Computed values

| crystal | symmetry | functional | Zr 4d PDOS at E_F (states/eV/Zr atom) | V 3d PDOS at E_F (states/eV/V atom) | Ru 4d PDOS at E_F (states/eV/Ru atom) | B 2p PDOS at E_F (states/eV/B atom) |
|---|---|---|---|---|---|---|
| ZrV2Ru5B2 | P4/mbm | DFT-r2SCAN | 0.092 | 0.45 | 0.21 | 0.074 |